When orthorhombic GaNi₅Sc₆ in Cmmm is calculated with r2SCAN, the nearest-neighbour bond length d(Sc–Ni) is 2.70 Å and the nearest-neighbour bond length d(Sc–Ga) is 2.79 Å. When triclinic ScSe₂ in P-1 is calculated with r2SCAN+rVV10, the smallest selenium–selenium separation d_min is 2.49 Å and the nearest-neighbour bond length d(Sc–Se) is 2.60 Å. We ran r2SCAN on orthorhombic AcCaPH₂ in Cmcm and found that its nearest-neighbour bond length d(Ca–H) is 2.28 Å, its nearest-neighbour bond length d(Ac–H) is 2.56 Å and its nearest-neighbour bond length d(Ca–P) is 2.91 Å. When Ba2BiCu3O6 in P4/mmm is calculated with r2SCAN, the nearest-neighbour bond length d(Cu–O) is 1.79 Å, the nearest-neighbour bond length d(Bi–O) is 2.49 Å and the nearest-neighbour bond length d(Ba–O) is 2.79 Å. When rhombohedral Ca₈SrBa₆ in R-3 is calculated with r2SCAN, the smallest calcium–calcium separation d_min is 3.73 Å, the smallest barium–barium separation d_min is 3.97 Å and the nearest-neighbour bond length d(Ba–Sr) is 4.12 Å. We ran r2SCAN on tetragonal RhVH in P4/mmm and found that its nearest-neighbour bond length d(Rh–H) is 1.90 Å and its nearest-neighbour bond length d(V–H) is 1.95 Å. When C16H12F4N2O3S in P-1 is calculated with r2SCAN+rVV10, the nearest-neighbour bond length d(H–O) is 0.98 Å, the nearest-neighbour bond length d(H–N) is 1.01 Å, the nearest-neighbour bond length d(C–H) is 1.08 Å, the nearest-neighbour bond length d(C–O) is 1.23 Å, the nearest-neighbour bond length d(C–F) is 1.34 Å and the smallest carbon–carbon separation d_min is 1.37 Å. We ran r2SCAN+rVV10 on monoclinic Tm₁₁Cs₃Te₁₈ in C2/m and found that its nearest-neighbour bond length d(Tm–Te) is 2.95 Å and its nearest-neighbour bond length d(Cs–Te) is 3.84 Å.